1. rhombohedral Ba-Pd-Ag compound Ba$_6$PdAg [#148]: r2SCAN meta-GGA magnitude of the Pd quadrupole coupling constant 6.34 MHz, highest ν$_{NQR}$(Pd) 1.90 MHz, electric field gradient V$_{zz}$ at Ag 1.08 ×10²¹ V/m², quadrupole asymmetry parameter for silver 0.00